Computed values

Task: estimate the r2SCAN+U (on a learned potential's structures, which DFT didn't relax again where its forces were small, with any size correction from that potential's own relaxations) result for rhombohedral CdNi₃F₈ [R3̄, #148] (ion: F, by: vacancy, directions: 3).
Answer: migration barrier for F by vacancies in all three directions 0.58 eV